First-principles data

ωB97X-D3(BJ) gives gaseous MoCl(NCMe)⁺ (quintet, cation of: (acetonitrile)chloromolybdenum) a Hirshfeld atomic charge of Mo of 0.79 e, a Hirshfeld atomic charge of Cl of -0.14 e, a Hirshfeld charge on the acetonitrile ligand of 0.36 e, a Hirshfeld spin density on Mo of 3.67, a Hirshfeld spin density on Cl of 0.17 and a Hirshfeld spin population on the acetonitrile ligand of 0.15. HSE06 on r2SCAN geometries gives an O atom (bonded to 4 In at 2.10 to 2.32 Å) in amorphous mixed oxide of indium, gallium and zinc in the atomic proportions 4:2:3 (melt-quench model no. 1, without defects) (remark: such values missed their lab check; a learned potential made the glass; the sign means little, as η is near 1) a ¹⁷O quadrupole coupling C_Q (eQV_zz/h) of -2.03 MHz. HSE06 on r2SCAN geometries gives an O atom (bonded to 1 In and 3 Zn; 3.23 Å from the defect) at interstitial H (charge +1; as a hydroxyl; nearest metals Zn at 2.2 Å, Zn at 2.3 Å, Zn at 2.4 Å, In at 2.8 Å and In at 2.9 Å) in amorphous mixed oxide of indium, gallium and zinc in the atomic proportions 5:1:6 (remark: such values missed their lab check; a learned potential made the glass) a ¹⁷O quadrupole coupling C_Q (eQV_zz/h) of 1.20 MHz. RPBE-D3//r2SCAN+rVV10 gives SiH3(NiPr2) adsorbed on α-cristobalite SiO2(101) with 4.9 Si-CH3 per nm² (adsorbed as the whole molecule, 0.61 per square nanometre) (remark: not checked against measurements) an electronic adsorption energy ΔE_ads, exothermic negative of -0.45 eV.